Sn3GeS4Se4 (Pm) was studied in HSEsol, where its calculated band gap Eg equals 1.1 eV. A neutral missing Cd atom (site 4 of 4) in Cd4HgZnS6 (P3m1) (supercell size: 36 atoms, reference: pure elements) was studied in r2SCAN+D3(BJ)-ATM, where its formation enthalpy equals 4.3 eV.